First-principles data

harmonic transition-state theory on RPBE//rev-vdW-DF2 predicts that the bond scission of adsorbed CH2CHCHCH2 that gives CH2CHCHCH* and H* on ruthenium (10-11) has a log10 of the forward rate constant in s⁻¹ (200 °C) of 10.5, a log10 of the forward rate constant in s⁻¹ (300 °C) of 11.0, a log10 of the forward rate constant in s⁻¹ (400 °C) of 11.3, a log10 of the backward rate constant in s⁻¹ (300 °C, per site at unit coverages) of 7.6 and a log10 of the reaction probability per collision from the gas (300 °C) of 0.0. harmonic transition-state theory on optB88-vdW//rev-vdW-DF2 predicts that the dissociation of adsorbed CH3C(C)C(C)CH3 into 2 adsorbed CH3CC on Ru/Si-terminated CsCl-type RuSi(110) (remark: the same calculation in rev-vdW-DF2 missed its lab check on barriers) has a log10 of the forward rate constant in s⁻¹ (200 °C) of -4.4, a log10 of the forward rate constant in s⁻¹ (300 °C) of -1.1, a log10 of the forward rate constant in s⁻¹ (400 °C) of 1.2 and a log10 of the backward rate constant in s⁻¹ (300 °C, per site at unit coverages) of 4.8. harmonic transition-state theory on r²SCAN+rVV10//rev-vdW-DF2 predicts that ScBr3* + H* -> ScBr2* + HBr* on Al/Sc-terminated Al3Sc (111) (remark: the same calculation in rev-vdW-DF2 missed its lab check on barriers; no saddle, and the path may rise further) has a log10 of the forward rate constant in s⁻¹ (200 °C, per site at unit coverages) of -14.6, a log10 of the forward rate constant in s⁻¹ (300 °C, per site at unit coverages) of -9.4 and a log10 of the forward rate constant in s⁻¹ (400 °C, per site at unit coverages) of -5.8. harmonic transition-state theory on rev-vdW-DF2 predicts that the reaction RhCp(CO)2* + O* → Rh(CO)2* + cyclo[CH(O)CHCHCHCH]* on Rh(111) (remark: this method missed its lab check on barriers; only an estimate, as no saddle converged) has a log10 of the forward rate constant in s⁻¹ (200 °C, per site at unit coverages) of -7.0, a log10 of the forward rate constant in s⁻¹ (300 °C, per site at unit coverages) of -3.6, a log10 of the forward rate constant in s⁻¹ (400 °C, per site at unit coverages) of -1.2 and a log10 of the backward rate constant in s⁻¹ (300 °C, per site at unit coverages) of -1.1.